DFT results

Calculations on HfWTi<sub>3</sub>C<sub>5</sub> (space group R3m) with DFT-PBEsol yield an enthalpy of formation of -0.76 eV atom⁻¹. With AM05, we obtain for ordered Ta<sub>1.5</sub>Nb<sub>1.5</sub>Pt (space group Pmm2) (remark: doubtful: it includes the strain energy of another functional's geometry) an enthalpy of formation of -0.41 eV atom⁻¹. With DFT (LDA), we obtain for CdS (space group P3m1) (remark: doubtful: it includes the strain energy of another functional's geometry) an enthalpy of formation of -0.68 eV atom⁻¹. Experiment gives CdS (hexagonal, P63mc) a formation enthalpy of -161.9 kJ/mol, or -0.839 eV/atom. With LAK, we obtain for Hf<sub>3</sub>C<sub>2</sub> (space group P4/mbm) (remark: doubtful: it includes the strain energy of another functional's geometry) an enthalpy of formation of -0.31 eV atom⁻¹.